Computed values

| Crystal | Symmetry | Case | Method | Work function [eV] |
|---|---|---|---|---|
| (001)-oriented tetragonal BaRu2P2 surface | I4/mmm, no. 139 | - | r2SCAN meta-GGA | 1.5 |
| (01-11)-oriented trigonal MgPt2Al2 surface | P-3m1, no. 164 | - | r2SCAN meta-GGA | 4.0 |
| (001)-oriented tetragonal ScVSi surface | P4/nmm, no. 129 | - | r2SCAN meta-GGA | 2.8 |
| (001)-oriented tetragonal La9Pt26B10 surface | I4/mmm, no. 139 | - | r2SCAN meta-GGA | 1.5 |
| (100)-oriented orthorhombic Ni3GaSi5 surface | Imm2, no. 44 | no spin | r2SCAN meta-GGA | 4.8 |
| (10-11)-oriented hexagonal Ta4Rh3 surface | P6/mmm, no. 191 | - | r2SCAN meta-GGA | 3.9 |
| (01-12)-oriented rhombohedral NiB4 surface | R-3m, no. 166 | no spin | r2SCAN meta-GGA | 4.9 |
| (11-23)-oriented rhombohedral LiSiB6 surface | R-3m, no. 166 | - | r2SCAN meta-GGA | 4.0 |